## amorphous phase of In-Ga-Zn-O with 10:1:1 cation stoichiometry, O atom (neighbours In at 2.07 Å (which has 5 O), In at 2.10 Å (6 O), In at 2.16 Å (6 O)), defect-free, quenched sample 2, 1 eV broadening, energy scale calibrated to ZnO's measured peak
r2SCAN with a full core hole results
remark: such values missed their lab check; a learned potential made the glass
onset of the O K-edge absorption (where the cross-section reaches 0.25 Mb): 531.19 eV
centroid of the O K-edge absorption (over 528 to 548 eV): 537.91 eV
peak energy of the O K-edge absorption (1st of 3 peaks): 533.4 eV
peak energy of the O K-edge absorption (2nd of 3 peaks): 536.2 eV
peak energy of the O K-edge absorption (3rd of 3 peaks): 539.1 eV

## vacancy–adatom pair (V_Mo with an adjacent H adatom) in isolated single-layer 2H-MoTe$_{2}$
r2SCAN+rVV10 results
remark: the same atoms are lower as another defect; such values missed their lab check
transition level above valence band (+1/0): 0.03 eV
transition level below conduction band (+1/0): 1.14 eV
transition level relative to the vacuum level (+1/0): -5.05 eV
transition level above valence band (0/-1): 0.75 eV
transition level below conduction band (0/-1): 0.42 eV
transition level relative to the vacuum level (0/-1): -4.33 eV

## reaction [Ni(H$_{2}$O)$_{6}$]²⁺ + C$_{3}$H$_{5}$O$_{3}$⁻ ⇌ [Ni(C$_{3}$H$_{5}$O$_{3}$)(H$_{2}$O)$_{4}$]⁺ + 2 H$_{2}$O in aqueous solution, ligand, in any protonation state: L-lactate
PBE0-D3(BJ)/SMD//B3LYP-D4 with 12 explicit outer waters results
remark: the same calculation in ωB97M-V/SMD missed its lab check; the method's mean absolute error on like measurements is 2.2 log units
log10 of the binding constant at 25 °C: 7.2

## the reaction NH2N* → NH2* + N* on Mo(111)
harmonic transition-state theory on RPBE//rev-vdW-DF2 results
remark: a lower minimum than the products' lies just after the saddle
log10 of the backward rate constant in s⁻¹ (300 °C, per site at unit coverages): -7.6

## a single Cu adatom on θ-TaN(0001), with a full layer of NH in the places of the next N
transition-state theory on r2SCAN+rVV10 with rev-vdW-DF2's prefactor results
remark: this method missed its lab check on barriers; the program warned about an electronic state; the slab's magnetism may be an artefact; an idealized termination
rate per path of hopping in the easiest direction (25 °C): 130000 s⁻¹
rate per path of hopping in the easiest direction (100 °C): 4.9e+06 s⁻¹
rate per path of hopping in the easiest direction (250 °C): 3e+08 s⁻¹
rate per path of hopping in the easiest direction (400 °C): 3e+09 s⁻¹

## gaseous HfI3, name: hafnium triiodide
ωB97M-V//ωB97X-D3(BJ) results
remark: not checked against measurements; spin-contaminated; probably a little low, as the bonds to iodine come out too short
vertical electron affinity: 1.36 eV

## amorphous phase of In-Ga-Zn-O with 1:1:4 cation stoichiometry, O atom (bonded to 1 Ga and 2 Zn; 3.29 Å from the defect) at an O vacancy holding one H (charge +1; as H on metal; the missing O was bonded to 4 Zn; nearest metals Zn at 1.9 Å, Zn at 2.1 Å, Zn at 2.4 Å, Zn at 2.8 Å and Zn at 2.9 Å)
r2SCAN meta-GGA results
remark: such values missed their lab check; a learned potential made the glass
quadrupole coupling C_Q of ¹⁷O: -3.76 MHz
field-gradient asymmetry η: 0.52

## reaction 12/13 Al3Ta(s) + AlH3(N(CH3)3)(g) → 9/13 Al4C3(s) + AlN(s) + 12/13 TaC(s) + 6 H2(g)
r2SCAN+rVV10//rev-vdW-DF2 results
remark: this method missed its lab check, putting depositions too far uphill
electronic reaction energy: -2.88 eV
reaction free energy with each gas at 1 bar (200 °C): -6.49 eV
reaction free energy with each gas at 1 bar (300 °C): -7.02 eV
reaction free energy with each gas at 1 bar (400 °C): -7.57 eV

## α-quartz silica, complex formed by a substitutional Ge impurity at the Si site and a substitutional Al impurity at the Si site, charge 0, spin 1/2, about C1 symmetry, nucleus: Si with 4 O at 1.59 to 1.62 Å, 3.5 Å from the atom with the most spin
HSE06 hybrid DFT results
remark: HSE06, which gave the structure, may spread the hole too far; the isotropic part lacks core polarization
principal ²⁹Si hyperfine value (smallest in size): 1.77 MHz
principal ²⁹Si hyperfine value (middle in size): 2.68 MHz
principal ²⁹Si hyperfine value (largest in size): 2.78 MHz

## H⁻ production by DEA to gas-phase HOI with IO as the neutral fragment
r2SCAN-D4//ωB97X-D3(BJ) results
remark: not checked against measurements
thermochemical threshold energy at 0 K: 3.20 eV

## iron (Im$\bar{3}$m), H diffusing interstitially, ferromagnetic, no tunneling, under 1 bar of H2, as if the solution stayed dilute and no compound formed
r2SCAN + harmonic transition-state theory on rescaled RPBE geometries and vibrations results
remark: the same calculation in RPBE missed its lab check on activation energies; rough, as the barrier is comparable to kT; this functional tends to overestimate metals' moments
log10 of the permeability in atoms/(m s) (100 °C): 17.0
log10 of the permeability in atoms/(m s) (400 °C): 18.0
log10 of the permeability in atoms/(m s) (800 °C): 18.5

## bare Si(100) slab with p(2×2) dimer buckling, Cl atom (bonded to Ta; Cl-Ta 2.25 Å; one of 2 alike) of intact adsorbed TaCl5, coverage 0.85 per nm²
r2SCAN ΔSCF on r2SCAN+rVV10 geometries results
remark: not checked against measurements; partly dissociated, with a bond stretched by over 18%; at best metastable, as a reacted form is lower; less sure, as electrons probably drifted into a level that the hole pulls down
core-level Cl 2p3/2 binding-energy shift (relative to Cl bonded to Ta in gaseous TaCl5, 2.27 Å from its heavy neighbour): -1.57 eV
final-state (screening) part of the Cl 2p3/2 shift (relative to Cl bonded to Ta in gaseous TaCl5, 2.27 Å from its heavy neighbour): -2.11 eV

## platinum dialuminide(311) surface (Fm$\bar{3}$m), outer planes as cut: Al/Pt/Al/Al at depths of 0.0/0.4/0.9/1.8 Å
r2SCAN+rVV10//rev-vdW-DF2 results
remark: not checked against measurements; the surface reconstructs far from this termination
work function: 4.37 eV

## iPr-dad adsorbed on Ni/Si-terminated NiSi(111), iPr-dad: 1,4-diisopropyl-1,4-diazabutadiene
optB88-vdW//rev-vdW-DF2 results
remark: the same calculation in rev-vdW-DF2 missed its lab check on binding energies; the surface itself rearranges
harmonic free energy of adsorption at 10 Pa (200 °C): -1.85 eV
harmonic free energy of adsorption at 10 Pa (300 °C): -1.51 eV
harmonic free energy of adsorption at 10 Pa (400 °C): -1.18 eV

## an O vacancy with added N near the interface of amorphous HfO2 on amorphous InGa3Zn2O8, 2.0 Å into the amorphous HfO2 from interface 1
HSE06 hybrid DFT results
remark: one site in one model; this method missed its lab check
isotropic N-14 hyperfine coupling of the atom with the most spin (charge state 0): 30.3 MHz

## decomposition of MoNF$_{4}$* to MoF$_{4}$* + N* on the Mo/N-terminated (001) surface of β-Mo$_{2}$N
r2SCAN+rVV10//rev-vdW-DF2 results
remark: this method puts whole depositions too far uphill; may include the slab's own magnetism
reaction energy (each species adsorbed separately): -0.52 eV

## monoclinic HfO2 (P21/c), W on Hf's site, net spin 1 μB at charge +1 and 2 μB at charge 0
HISS results
remark: the host also self-traps holes; such barriers missed their lab check, and real ones can be far lower
Marcus capture barrier (hole capture at charge 0): 1.89 eV

## vapor-phase elimination of atomic H from SiHBr$_{3}$ to give SiBr$_{3}$
PBE0-D3(BJ)//ωB97X-D3(BJ) results
remark: not checked against measurements
bond dissociation energy at 0 K: 3.52 eV

## surface reaction CH$_{3}$CHOH_ads → CH$_{3}$CHO_ads + H_ads on single-crystal Ir(111)
rev-vdW-DF2 results
O-H distance in the transition state (breaking bond): 1.43 Å
magnitude of the transition state's imaginary frequency (rigid slab): 1030 cm-1
net Bader charge on the adsorbate in the transition state: -0.19 e
zero-point correction to the forward barrier: -0.19 eV

## diffusion of the Al vacancy along the Σ5 (310)[001] symmetric tilt grain boundary in CsCl-type NiAl
r2SCAN meta-GGA results
remark: not checked against measurements
migration barrier (along [001]): 1.16 eV
migration barrier (along [1-30]): 2.80 eV
migration barrier in the easiest direction minus the bulk's: -0.83 eV
migration barrier in the easiest direction minus the bulk's, plus the segregation energy: -1.65 eV

## reduced-density amorphous InGaZnO$_{4}$ (ρ = 5.24 g cm⁻³), O atom (bonded to 1 In, 1 Ga and 1 Zn; 3.55 Å from the defect) at interstitial H (charge -1; as a hydroxyl; nearest metals Zn at 2.4 Å, In at 2.6 Å, In at 3.0 Å, Ga at 3.2 Å and Ga at 3.2 Å)
HSE06 on r2SCAN geometries results
remark: such values missed their lab check; a learned potential made the glass; metals trap two of the electrons, and in HSE06 such forms are almost never as stable as charge +1; includes a lasting rearrangement of the glass
quadrupole coupling C_Q of ¹⁷O: 5.89 MHz

## gaseous WH2F2, name: difluorodihydridotungsten
ωB97M-V//ωB97X-D3(BJ) results
remark: a ground state's spin is unsure
change in the cation's energy on relaxing from the neutral's geometry: -0.56 eV
change in the anion's energy on relaxing from the neutral's geometry: -0.21 eV

## the reaction CH2C(CH)O* → CH2C(C)O* + H* on Ru(10-11)
optB88-vdW//rev-vdW-DF2 results
remark: not checked against measurements
reaction energy (each species adsorbed separately): -0.34 eV

## gaseous TiF4(py), name: tetrafluoro(pyridine)titanium
binary-encounter-Bethe (BEB) theory on Hartree-Fock orbitals with an ωB97M-V threshold results
remark: not checked against measurements; Hartree-Fock's electronic state may differ from DFT's
peak total electron-impact ionization cross section: 16.7 Å²
electron energy at the peak of the ionization cross section: 99 eV

## β-Si3N4(10-10) with 4.5 NH2 and 4.5 NH per nm², etch step (*N)3Si(NH2) + H2O(g) → (*N)3Si(OH) + NH3(g) (H2O replacing NH2), 1.32 nm² cell
transition-state theory on HSE06-D3(BJ)//r2SCAN+rVV10 with a CCSD(T) cluster correction results
remark: r2SCAN+rVV10 missed its lab check on barriers
log10 of the rate of crossing the barrier in s⁻¹ (from the gas at 1 Torr, per free site, 25 °C): -13.6
log10 of the rate of crossing the barrier in s⁻¹ (from the gas at 1 Torr, per free site, 250 °C): -7.0
log10 of the rate of crossing the barrier in s⁻¹ (from the gas at 1 Torr, per free site, 600 °C): -3.4
log10 of the rate constant of crossing the barrier in s⁻¹ (from the adsorbed state, 25 °C): -11.6
log10 of the rate constant of crossing the barrier in s⁻¹ (from the adsorbed state, 250 °C): -1.6
log10 of the rate constant of crossing the barrier in s⁻¹ (from the adsorbed state, 600 °C): 3.7

## surface reaction CH$_{2}$CHC(O)CHCCHC_ads → CHCHC(O)CHCCHC_ads + H_ads on single-crystal Ni(111)
rev-vdW-DF2 results
remark: this method missed its lab check
activation barrier from the adsorbed reactant: 0.92 eV

## initially clean bixbyite In$_{2}$O$_{3}$(111) after adsorption of 6.8 HF/nm², 1.78 nm² cell
r2SCAN+rVV10 results
remark: a rebuilt layer, which a real surface needn't reach; from a provisional projection
mean F-In ICOHP (added F bonded to 2 In): -2.95 eV
mean F-In bond order ICOBI (added F bonded to 2 In): 0.28

## product complex of the gas-phase protolysis Rh(C2H4)2Cp + N2H4 → Rh(NH2NH)(C2H4)2 + CpH, singlet
ωB97X-D3(BJ) results
entropy at 298 K and 1 bar relative to the separated reactants: -195.5 J/(mol K)
total Hirshfeld charge on the first reactant's atoms: -0.02 e

## aqueous conversion of [Cu(C2H8N2)(H2O)3]²⁺ (square pyramidal, doublet, ligand bound by 2 amine N) to [Cu(C2H8N2)(H2O)4]²⁺ (octahedral, doublet, ligand bound by 2 amine N), balanced by liquid water; ligand, in any protonation state: ethylenediamine
PBE0-D3(BJ)/SMD//B3LYP-D4 with no outer waters results
remark: not checked against measurements
standard Gibbs energy change at 25 °C: 5.2 kJ/mol

## neutral Na atom interacting with a neutral Zr atom in vacuum, lowest electronic state found, head-on collision, by centre-of-mass energy
scalar-relativistic r2SCAN results
remark: not checked against measurements
distance of closest approach (at 300 eV): 0.699 Å
distance of closest approach (at 1000 eV): 0.4838 Å
distance of closest approach (at 3000 eV): 0.3156 Å

## Cu(111) (clean surface), surface Cu atom (bonded to 9 Cu, and to Si of the adsorbate; level with the adsorbate-free surface's top heavy atom; one of 3 alike) beside reacted SiCl2 (split into ClSi (on Cu) and Cl (on Cu)), coverage 1.14 per nm²
r2SCAN on r2SCAN+rVV10 geometries results
remark: other products may be lower
Bader charge of Cu (ground state): -0.14 e
Bader charge of Cu (with the core hole, counting its charge): 0.38 e

## beta-gallium oxide (C2/m), substitutional Zn impurity at the Ga site, charge -1, on the Ga site with 6 O at 1.94 to 2.07 Å, atom: O with 2 Ga at 1.81 to 1.90 Å and 1 Zn at 2.03 Å, 2.0 Å from the defect
r2SCAN meta-GGA results
Bader charge of O (ground state): -1.29 e
change in the Bader charge of O (from the perfect crystal): 0.01 e